{"formula": "Sc2AsSe", "sg": "P63/mmc", "xc": "PET-OMat-S (machine-learned potential)", "elastic stiffness coefficient c44 [GPa]": 63.14, "Hill-averaged Poisson ratio": 0.237, "longitudinal sound speed in the polycrystalline material [km/s]": 5.495, "vt (polycrystal) [km/s]": 3.226, "Debye temperature derived from elastic moduli [K]": 386.9}